First-principles data

compound  symmetry  theory  remark  conduction-band effective mass [m₀]
monoclinic Sr2Y2O5  C2/m  GGA-PBEsol  doubtful  0.42
GaAlBAs3  Pm  GGA-PBEsol  -  0.29
rhombohedral Ca2MgV2O8  R-3m  r2SCAN meta-GGA  -  2.27
orthorhombic RbKC2  Pnma  rev-vdW-DF2  -  1.32
cubic Cs2KRhCl6  Fm-3m  SG4  -  0.91
B3PN2  Cmcm  MGGAC  -  0.68
trigonal KLiPdCl6  P312  GGA-PBEsol  doubtful  5.97
rhombohedral K2Na2HgAs2  R-3m  GGA-PBEsol  -  0.23